amorphous InGaZnO4 quenched at 3 K/ps, O atom (bonded to 1 In and 2 Ga; 3.86 Å from the defect) at interstitial H (charge -1; as a hydroxyl; nearest metals In at 2.5 Å, Zn at 2.6 Å, In at 2.6 Å, Ga at 2.8 Å and Zn at 2.8 Å)
functional: HSE06 on r2SCAN geometries
remark: such values missed their lab check; a learned potential made the glass; it may ionize in a larger cell; metals trap two of the electrons, and in HSE06 such forms are almost never as stable as charge +1
quadrupole coupling C_Q of ¹⁷O: 4.08 MHz